Computed values

| crystal | system | theory | remark | ¹³C isotropic hyperfine parameter a_iso [MHz] | dipolar ¹³C hyperfine coupling constant T (A∥ = a_iso + 2T) [MHz] |
|---|---|---|---|---|---|
| cubic diamond (C) | complex formed by Be at a substitutional site and Mg at a substitutional site, charge -1, spin 1/2, about Cs symmetry, nucleus: C with 4 C at 1.50 to 1.55 Å, 1.5 Å from the atom with the most spin, mean of 2 alike | r2SCAN on HSE06 geometries | in a test radical the isotropic part was over 25% off the all-electron value | -11.6 | 2.23 |